| Crystal | Method | Remark | log₁₀ kub (s⁻¹), upper bound at T = 300 °C and p(N₂) = 100 Pa |
|---|---|---|---|
| gas-phase reaction NbBr5 → NbBr4 + Br | a collision-limit estimate on CCSD(T)//PBE0-D3(BJ) with Lindemann falloff | not checked against measurements | -2.4 |
| the gas-phase reaction SiH3F → SiH2F + H | a collision-limit estimate on r2SCAN-D4//PBE0-D3(BJ) with Lindemann falloff | not checked against measurements | -20.1 |